Simulation summary

short-circuited TiN(111)/wz-Al<sub>0.67</sub>Sc<sub>0.33</sub>N(0001)/TiN(111) heterostructure with each electrode terminated by its Ti plane, 8 cation planes thick, ordered alloy with zigzag chains of the rarer cation, rock-salt TiN strained to fit the film, single domain, with 1/3 O added for each outermost cation at its top interface, polarized away from the top interface, at the interface that the polarization points away from by r2SCAN+rVV10 (remark: not checked against measurements; the electrode is strained by up to 5.6%; an interface reacted; the film reconstructed here) => surface density of contacts between the film's N and the electrode's Ti 32.6 per nm², minimum N(film)–Ti(electrode) interatomic distance d<sub>min</sub> 2.06 Å, interatomic distance averaged over N(film)···Ti(electrode) contacts 2.15 Å, surface density of contacts between the film's O and the electrode's Ti 10.9 per nm², minimum O(film)–Ti(electrode) interatomic distance d<sub>min</sub> 2.14 Å, interatomic distance averaged over O(film)···Ti(electrode) contacts 2.18 Å